DFT results

crystal & space group & method & remark & formation energy per atom [eV/atom] \\
\hline
orthorhombic LuFeO3 & - & optPBE-vdW & doubtful: it includes the strain energy of another functional's geometry & -2.58 \\
CuBiSF2 & Cmcm & hybrid DFT (HSE06) & - & -1.41 \\
ScPt5 & P6/mmm & MACE-MPA-0 (machine-learned potential) & - & -0.50 \\
ordered Cd0.125Zn0.875S0.75Te0.25 & P3m1, #156 & DFT (r2SCAN) & - & -0.80 \\
Zr2Fe3Si & P63/mmc & hybrid DFT (HSE06) & doubtful: it includes the strain energy of another functional's geometry & -0.37 \\
Ge2 Hf3 Ni4 Si2 & Immm, #71 & GAM & - & -0.86 \\
Ir1 O4 Sr1 & C2/c, #15 & DFT (PBEsol) & - & -1.50 \\
Bi1 O3 Sc1 & R3c, #161 & DFT (r2SCAN) & doubtful: it includes the strain energy of another functional's geometry & -2.59 \\
Nb2RuSi2 & P4/mbm & PET-MAD-S 1.6 (machine-learned potential) & - & -0.63 \\
Ge1 Os1 & P213, #198 & TPSS & - & 0.05 \\
Ga5 Mn1 Sc6 & Immm, #71 & hybrid DFT (HSE06) & doubtful: it includes the strain energy of another functional's geometry & -0.47 \\
ordered In0.625Ga0.375S & Cm, #8 & r2SCAN+D3(BJ) & doubtful: it includes the strain energy of another functional's geometry & -0.75 \\
Al3 B2 N5 & Imm2, #44 & PET-OMat-S (machine-learned potential) & - & -1.11 \\
Al4 Ni5 Zr1 & P4/mmm, #123 & PET-OMat-S (machine-learned potential) & - & -0.60 \\
Al3 Hf3 Pd1 Rh2 & P-62m, #189 & r2SCAN+SOC & doubtful: it includes the strain energy of another functional's geometry & -0.87 \\
Al1 Cu2 Pt1 & C2/m, #12 & r2SCAN+D3(BJ)-ATM & - & -0.44 \\
Cl6 Cs2 Os1 & Fm-3m, #225 & DFT (PBEsol) & - & -1.27 \\
MgPd3Au3 & P63/m & DFT (PBEsol) & - & -0.32 \\
Mg2CdHg5Se2Te6 & P1 & PET-MAD-S 1.6+D3(BJ) (machine-learned potential) & - & -0.46 \\
Cu3 La2 Ni4 Pd3 & Cmmm, #65 & DFT (PBEsol) & - & -0.35 \\
LaYBi2 & R-3m & DFT (r2SCAN) & - & -1.22 \\
P1 Ru1 Sr1 Zn1 & P4/nmm, #129 & vdW-DF-C09 & doubtful: it includes the strain energy of another functional's geometry & -0.56 \\
In5BN3P3 & P3m1 & PET-MAD-S 1.6 (machine-learned potential) & - & -0.06 \\
Ag6 Hg1 In1 Mg4 & P2/m, #10 & PET-MAD-S 1.6 (machine-learned potential) & - & -0.16 \\
Re3 Ta2 W2 & Cm, #8 & DFT (PBEsol) & - & -0.10 \\
perovskite CdHfO3 & - & DFT (PBEsol) & - & -2.61 \\
Ga1 Sc1 Y1 & P4/nmm, #129 & DFT (PBEsol) & - & -0.47 \\
Co1 Si2 Ta2 & C2/m, #12 & DFT (PBEsol) & - & -0.68 \\
Br1 Cs1 F1 I1 & I4/mmm, #139 & DFT (PBEsol) & - & -1.51 \\
Pt7 V1 Zn1 & Imm2, #44 & DFT (PBEsol) & - & -0.35 \\
Ba3 Mo1 O6 & C2/m, #12 & DFT (PBEsol) & - & -2.64 \\
Hf2 Lu1 N8 Sc5 & Immm, #71 & PET-OMat-S (machine-learned potential) & - & -1.99 \\